Calculated properties

* Sr2AuAg3Al4 (P-4m2), neutral native strontium interstitial (Sr_i), 30-atom cell, from the pure elements: DFT (r2SCAN) defect formation energy 2.71 eV
* Ti2Ir (I4/mmm), neutral antisite iridium on the titanium sublattice (Ir_Ti), 27-atom cell: DFT (PBEsol) density of states within about 0.4 eV of the Fermi level 0.639 states/eV per atom
* (11-20)-oriented CoOsF6 surface (R-3), 13.0 Å film: vdW-DF2 (remark: doubtful: it includes the strain energy of another functional's geometry) surface energy 0.62 J/m2
* (010)-oriented RbInP surface (C2/m), 10.4 Å film: WC electron affinity 2.23 eV
* (110)-oriented VIr2Zn surface (P4/mmm), 5.9 Å film: DFT (r2SCAN) work function 4.99 eV
* Rb4KH5 (R-3m): DFT (PBEsol) (remark: doubtful) hole mass (harmonic mean over directions) 0.858 m_e
* K3Au3As2 (R-3m): MS0 computed widest gap near the Fermi level 1.073 eV, computed gap between filled and empty levels 1.073 eV
* La3FeAu (C2/m): PBEsol+DMFT largest lasting moment of a d shell in the paramagnet 1.301 μB, largest instantaneous moment of a d shell 2.167 μB, mass enhancement of the quasiparticles 1.869
* BaMgAu2Ga (I-4m2): DFT (r2SCAN) energy of formation -0.65 eV/atom
* HfZr3NbN5 (R3m): DFT (r2SCAN) density of states within about 0.4 eV of the Fermi level 0.327 states/eV per atom
* 6H-Ba4Ta2O9 (P63/m): DFT (r2SCAN) energy of formation -3.27 eV/atom
* (100)-oriented MgGa2Al2 surface (I4/mmm), 10.3 Å film: hybrid DFT (HSE06) (remark: doubtful) density of states within about 0.2 eV of the Fermi level 0.322 states/eV per atom
* TaWC2 (P-6m2), (11-20) surface, 4.4 Å film: PET-MAD-S 1.6 (machine-learned potential) surface energy 3.48 J/m2
* LiSr3TaO6 (R-3c), magnesium substituting for lithium (Mg_Li), 1 in 4: DFT (r2SCAN) net spin moment of the cell 0.921 μB, largest spin moment on one atom 0.083 μB
* PdIn2 (Fm-3m): HISS density of states within about 0.2 eV of the Fermi level 0.310 states/eV per atom, mean Fermi velocity 14.37 10⁵ m/s
* NiCuC4N4, sheet: N12-SX (remark: doubtful) computed widest gap near the Fermi level 4.459 eV
* YSc2 (P-3m1), zirconium substituting for yttrium (Zr_Y), 1 in 9: DFT (PBEsol) density of states within about 0.4 eV of the Fermi level 1.633 states/eV per atom
* cementite-type Cr3C: DFT (r2SCAN) volume 9.6 Å³/atom
* BaScAu (P4/nmm), (100) surface, 7.2 Å film: DFT (r2SCAN) mean distance to the nearest neighbour 2.906 Å, distance between the film's outermost nuclei 5.596 Å, shortest distance between two atoms 2.678 Å
* Sc3Ga (P63/mmc): DFT (PBEsol) density of states within about 0.2 eV of the Fermi level 1.644 states/eV per atom
* TiGeO4 (Pmc21), neutral oxygen-site vacancy (V_O) (next to 2 Ge and 1 Ti), 24-atom cell: DFT (r2SCAN) mean outward shift of the defect site's first shell of neighbours 0.063 Å, largest shift of a host atom 0.747 Å
* SrCa2MgAu4 (R-3m): PET-OMAD-S (machine-learned potential) volume 22.5 Å³/atom
* CsCl-type NpAs (Pm-3m): LDA+SOC net moment 1.68 μB/atom
* SrCa5Se6 (C2/m): DFT (PBEsol) (remark: doubtful) mean electron mass 0.37 m_e
* Sr7CaSb2As2 (Imma), far pair: DFT (r2SCAN) shortest distance between the two Ca atoms 6.432 Å
* SnZnS2 (P63mc): rVV10 volume 24.3 Å³/atom
* Ti2NbVO8 (Imm2): DFT (r2SCAN) volume 10.7 Å³/atom
* KLi2Sb, (010) film, about 14 Å thick (on the ordered crystal's own axes), with Na for the outermost Li: hybrid DFT (HSE06) ionization energy 2.21 eV
* (010)-oriented Y5ScN6 surface (C2/m), 5.1 Å film: hybrid DFT (HSE06) (remark: doubtful: the k-mesh, or the interpolation on it, may be too coarse) computed smallest direct gap 0.250 eV
* PbGe3 (P-4m2), neutral native lead interstitial (Pb_i), 32-atom cell: DFT (PBEsol) (remark: doubtful: the cells may differ in a second way, such as a distortion that only some of them made, so their differences needn't come from the stated change) density of states within about 0.4 eV of the Fermi level 0.392 states/eV per atom
* ScZrAuZn (P4mm), Ta substituting for Zr, 1 in 8: DFT (r2SCAN) density of states within about 0.4 eV of the Fermi level 0.752 states/eV per atom
* Ti4NiAl7 (Immm), neutral B interstitial, 36-atom cell: DFT (r2SCAN) density of states within about 0.4 eV of the Fermi level 0.487 states/eV per atom